First-principles data

| compound | space group | system | functional | remark | result |
|---|---|---|---|---|---|
| tetragonal NiPZr4(101) surface | P4/mcc, No. 124 | 6.1 Å thick film | r2SCAN | - | average distance from each atom to its closest neighbor 2.626 Å; slab thickness d between the centres of the outermost atoms 4.623 Å; minimum nearest-neighbour distance 2.559 Å |
| Pd20ZnCd3 | I4/mmm | - | MACE-MPA-0 (machine-learned potential) | - | atomic volume 16 A^3/atom |
| CaZnP | C2/m | - | PET-OMat-S (machine-learned potential) | - | atomic volume 22 A^3/atom |
| orthorhombic AsBi3Nb4Sc4 | Amm2, No. 38 | - | PBEsol | - | calculated bandgap energy 0.0 eV |
| rhombohedral As4Ga4In3P3 | R3m, No. 160 | indium-site cadmium (next to 4 As), site fraction 1/9 | r2SCAN0 | - | calculated max. energy gap near EF 0.668 eV; calculated energy separation between the highest filled and lowest empty states 0.000 eV |
| Rh2AgSn2 | P4/mbm | (101) surface, 11.4 Å film | r2SCAN | - | work function Φ 4.4 eV |
| monoclinic S4Se2TiZr2 | Cm, No. 8 | isolated sheet, number of layers: 1 | rVV10 | - | direction-averaged hole mass mh (harmonic mean) 0.285 m₀ |
| SrB2PtO6 | R-3 | In substituting for B, 1 in 8 | LC-ωPBE | - | calculated max. energy gap near EF 9.466 eV; calculated energy separation between the highest filled and lowest empty states 9.466 eV |
| monoclinic Cu2InO4Sc | C2/m, No. 12 | copper-site nickel (site 2 of 3), site fraction 1/8 | r2SCAN | - | substitution energy 0.6 eV |
| SrLaCo2O5 | P4/mmm | - | r2SCAN | - | density of states within about 0.4 eV of the Fermi energy 0.501 states/eV per atom; spin polarization near EF -69.15 %; largest atomic spin magnetic moment 2.393 μ_B |
| V2Mo | I4/mmm | - | WC | - | density of states within about 0.2 eV of the Fermi energy 1.206 states/eV per atom; average band velocity magnitude at EF 3.952 10⁵ m/s |
| tetragonal Ba8La | I4/mmm, No. 139 | - | vdW-DF3-opt2 | doubtful: it includes the strain energy of another functional's geometry | E_f 0.1 eV per atom |